Calculated properties

According to DFT-r2SCAN, F8 Ge1 Re1 in C2221 has a formation energy from the elements of -2.32 eV/atom.

At the DFT-r2SCAN level, KCuFeF6 in P21/c shows a formation energy from the elements of -2.49 eV/atom.

According to DFT-r2SCAN, LuCd2Al in Fm-3m has a formation energy from the elements of -0.12 eV/atom.

At the r2SCAN+rVV10 level, Cr1 Cs4 I2 P2 in P2/m shows a formation energy from the elements of -0.99 eV/atom.

According to DFT-r2SCAN, HgMo6S8 in R-3 has a formation energy from the elements of -0.75 eV/atom.

According to DFT-HSE06, CsScS2 in C2/c has a formation energy from the elements of -1.79 eV/atom.

At the DFT-r2SCAN level, Ga1 H8 Na1 in C2221 shows a formation energy from the elements of -0.07 eV/atom.

According to r2SCANh, Li1 O2 Sc1 in R-3m has a formation energy from the elements of -3.23 eV/atom.

According to DFT-r2SCAN, U6Co9B4 in P6/mmm has a formation energy from the elements of -0.22 eV/atom.

According to DFT-r2SCAN, H6 Sr2 Zn1 in Fm-3m has a formation energy from the elements of -0.43 eV/atom.

At the DFT-r2SCAN level, Ba4 Mn1 O5 in Pmmn shows a formation energy from the elements of -2.60 eV/atom.

According to DFT-HSE06, Sr2CuTaO6 in C2/m has a formation energy from the elements of -2.41 eV/atom.